Q: What does EAM (force field) give for delta-Al3Ni2 (remark: without LO-TO splitting)?
A: The highest Γ-point phonon frequency is 371 cm⁻¹.

Q: What does PET-MAD-S 1.6 (machine-learned potential) give for Ti3TaAl2N2 (space group P3m1, trigonal)?
A: The lowest q = 0 optical phonon frequency ν_opt (minus sign if imaginary) is 88.09 cm⁻¹.

Q: What does DFT (r2SCAN) give for Co2ZrGe2 (space group I4/mmm, tetragonal) (+0.8% biaxial strain in the (110) plane)?
A: The lowest q = 0 optical phonon frequency ν_opt (minus sign if imaginary) is 134.7 cm⁻¹.

Q: What does DFT (PBEsol) give for AuZn (space group Pmma)?
A: The density of states N(E) averaged over approximately E_F ± 0.4 eV is 0.232 states/eV per atom, the polarization-averaged intraband plasma energy is 9.405 eV and the (ρλ)_avg over directions is 8.195 10⁻¹⁶ Ω m².

Q: What does mTASK give for RbInO2 (space group R-3m, rhombohedral)?
A: The electron effective mass is 0.37 m_0.

Task: estimate the TPSS result for Si4C3Ge (space group P-43m, cubic).
Answer: density of states N(E) averaged over approximately E_F ± 0.2 eV 0.139 states/eV per atom

Q: What does DFT (PBEsol) give for InGaAl2Sb4 (space group Pmm2)?
A: The atomic volume is 30.3 A^3/atom.

Q: What does PET-OMat-S+D3(BJ) (machine-learned potential) give for Ca2HgO3 (space group R-3m, rhombohedral) (remark: without LO-TO splitting)?
A: The highest Γ-point phonon frequency is 672 cm⁻¹.

Task: estimate the DFT (LDA) result for Ge2Sn4SiC (space group Amm2) (-1.6% uniaxial strain along [100]).
Answer: calculated band gap 0.00 eV

Task: estimate the DFT (r2SCAN) result for YNi4Ge (space group Cmmm, orthorhombic).
Answer: density of states N(E) averaged over approximately E_F ± 0.4 eV 0.650 states/eV per atom and largest normal-mode wavenumber at the simulation cell's Brillouin-zone center 311.6 cm⁻¹

Q: What does BEEF-vdW give for La2Ru4SiGe3N2 (space group Amm2, orthorhombic)?
A: The E_f is -0.54 eV atom⁻¹.

Q: What does HSE12 give for SrAl2Se4 (space group Cccm)?
A: The calculated band gap is 4.37 eV.